Computed values

cobalt aluminide (CoAl) (P6₃/mmc, no. 194) was studied in DFT (PBEsol), where its unit-cell edge length a equals 2.681 angstrom, its c equals 7.652 angstrom, its theoretical density equals 5.988 g/cm3 and its avg. NN distance r_NN equals 2.461 angstrom. Experiment gives CoAl (B2, Pm-3m) a density of 6.14 g/cm³ (from lattice parameters).
Cs₄Cu₆Te₅ (P31m, no. 157) (ε_biax = +1.6% in the (112̄0) plane) was studied in DFT (PBE), where its unit-cell edge length a equals 10.76 angstrom, its c equals 6.341 angstrom, its theoretical density equals 4.143 g/cm3, its avg. NN distance r_NN equals 2.821 angstrom, its shortest Te–neighbor distance in the first coordination shell equals 2.450 angstrom and its longest Te bond length in the first coordination shell equals 2.478 angstrom.
Al₂B₄N₃P₃ (Cm, no. 8) (ε_biax = -1% in the (001) plane) was studied in PBE+D3(BJ), where its unit-cell edge length a equals 13.89 angstrom, its unit-cell parameter b equals 2.844 angstrom, its c equals 8.751 angstrom, its theoretical density equals 2.569 g/cm3, its avg. NN distance r_NN equals 1.637 angstrom and its shortest P–neighbor distance in the first coordination shell equals 1.761 angstrom.
Within DFT (PBEsol), Fe6CoNi (Amm2) (-0.5% biaxial strain in the (001) plane) is found to have a unit-cell edge length a of 2.796 angstrom, a unit-cell parameter b of 7.875 angstrom, a c of 7.945 angstrom, a theoretical density of 8.596 g/cm3, an avg. NN distance r_NN of 2.407 angstrom and a shortest Ni–neighbor distance in the first coordination shell of 2.416 angstrom.
Within DFT (PBE), Ag₃Cu₃Sn₂ (Pmm2, no. 25) is found to have a unit-cell edge length a of 4.561 angstrom, a unit-cell parameter b of 5.933 angstrom, a c of 5.074 angstrom, a theoretical density of 9.092 g/cm3 and an avg. NN distance r_NN of 2.795 angstrom.
Within DFT (PBE), In2Ga5AlN8 (P3m1) is found to have a unit-cell edge length a of 3.291 angstrom, a c of 21.58 angstrom, a theoretical density of 5.883 g/cm3 and an avg. NN distance r_NN of 1.976 angstrom.
Within r2SCAN meta-GGA, Co4GeSi3 (R3) is found to have a unit-cell edge length a of 6.254 angstrom, a c of 7.713 angstrom, a theoretical density of 7.486 g/cm3, an avg. NN distance r_NN of 2.310 angstrom, a shortest Co–neighbor distance in the first coordination shell of 2.299 angstrom and a longest Co bond length in the first coordination shell of 2.760 angstrom.
Within DFT (PBEsol), a sheet of HfSnS₄ (uniaxial ε = +4.5% along the shortest lattice translation) is found to have a unit-cell edge length a of 3.775 angstrom, a unit-cell parameter b of 6.268 angstrom, an avg. NN distance r_NN of 2.564 angstrom, a thickness t measured between outermost atomic centres of 2.883 angstrom, a shortest S–neighbor distance in the first coordination shell of 2.557 angstrom and a longest S bond length in the first coordination shell of 2.586 angstrom.
SnSi₇C₈ (P3m1, no. 156) was studied in DFT (PBE), where its unit-cell edge length a equals 3.156 angstrom, its c equals 20.75 angstrom, its theoretical density equals 3.818 g/cm3 and its avg. NN distance r_NN equals 1.905 angstrom.
NaLa₄NiO₈ (Cmmm, no. 65) was studied in PBE+U, where its unit-cell edge length a equals 5.511 angstrom, its unit-cell parameter b equals 12.74 angstrom and its c equals 5.531 angstrom.
Rb₂SeCl₃I₃ (R3m, no. 160) (at p = 6 GPa) was studied in DFT (PBEsol), where its unit-cell edge length a equals 7.123 angstrom, its c equals 16.89 angstrom, its theoretical density equals 4.947 g/cm3, its avg. NN distance r_NN equals 2.738 angstrom, its shortest Cl–neighbor distance in the first coordination shell equals 2.454 angstrom and its longest Cl bond length in the first coordination shell equals 2.454 angstrom.
GaAlO₃ (Cm, no. 8) (ε_biax = -1.6% in the (100) plane) was studied in DFT (PBEsol), where its unit-cell edge length a equals 12.23 angstrom, its unit-cell parameter b equals 2.936 angstrom, its c equals 5.646 angstrom, its theoretical density equals 4.870 g/cm3, its avg. NN distance r_NN equals 1.820 angstrom and its shortest O–neighbor distance in the first coordination shell equals 1.771 angstrom.
Within DFT (PBE), PtNi₅ (P2/m, no. 10) (uniaxial [010] strain of +1.5%) is found to have a unit-cell edge length a of 4.363 angstrom, a unit-cell parameter b of 2.644 angstrom, a c of 6.193 angstrom, a theoretical density of 11.36 g/cm3, an avg. NN distance r_NN of 2.495 angstrom and a shortest Ni–neighbor distance in the first coordination shell of 2.467 angstrom.
Co₃NiSi₈ (Pm3̄m, no. 221) was studied in DFT (PBEsol), where its unit-cell edge length a equals 5.336 angstrom, its theoretical density equals 5.029 g/cm3, its avg. NN distance r_NN equals 2.307 angstrom, its shortest Ni–neighbor distance in the first coordination shell equals 2.328 angstrom and its longest Ni bond length in the first coordination shell equals 2.328 angstrom.
Within DFT (PBEsol), Sn₂GePb₅ (Pmm2, no. 25) is found to have a unit-cell edge length a of 4.650 angstrom, a unit-cell parameter b of 9.413 angstrom, a c of 6.710 angstrom, a theoretical density of 7.611 g/cm3, an avg. NN distance r_NN of 2.819 angstrom and a shortest Sn–neighbor distance in the first coordination shell of 2.726 angstrom.
Within DFT (PBE), Hf₃SiO₈ (C2/m, no. 12) (ε_biax = +1% in the (010) plane) is found to have a unit-cell edge length a of 9.378 angstrom, a unit-cell parameter b of 6.192 angstrom, a c of 4.792 angstrom, a theoretical density of 8.253 g/cm3, an avg. NN distance r_NN of 1.934 angstrom and a shortest O–neighbor distance in the first coordination shell of 1.829 angstrom.